First-principles data

When BaVF4 (space group Cmcm) is calculated with r2SCAN+U, the magnetic moment is 0.00 μB/atom.

We ran r2SCAN+rVV10 on rhombohedral Na3USb3Se8 (space group R-3m, rhombohedral) and found that its magnetic moment is 0.00 μB/atom.

We ran r2SCAN+U on BaMn8O16 (space group P2/c) and found that its magnetic moment is 0.00 μB/atom.

When monoclinic Li2Y2US6 (space group C2/m, monoclinic) is calculated with DFT (r2SCAN), the magnetic moment is 0.00 μB/atom.

We ran DFT (r2SCAN) on tetragonal LaCe3B24 (space group P4/mmm, tetragonal) and found that its magnetic moment is 0.12 μB/atom.

We ran r2SCAN+rVV10 on triclinic CuC10N2H8I2Cl2 (space group P-1, triclinic) and found that its magnetic moment is 0.00 μB/atom.

We ran DFT (r2SCAN) on rhombohedral CsGdO2 (space group R-3m, rhombohedral) and found that its magnetic moment is 0.00 μB/atom.

When monoclinic YMnInTe3 (space group P21/m, monoclinic) is calculated with r2SCAN+rVV10, the magnetic moment is 0.00 μB/atom.

When Na2CrNpSe4 (space group P2/m) is calculated with DFT (r2SCAN), the magnetic moment is 0.88 μB/atom.

We ran DFT (r2SCAN) on rhombohedral SnNb3(PO4)6 (space group R3, rhombohedral) and found that its magnetic moment is 0.03 μB/atom.

When monoclinic Li3TiV4O8 (space group C2/m, monoclinic) is calculated with r2SCAN+U, the magnetic moment is 0.00 μB/atom.

When monoclinic Cs4AmO4 (space group C2/m, monoclinic) is calculated with DFT (r2SCAN), the magnetic moment is 0.56 μB/atom.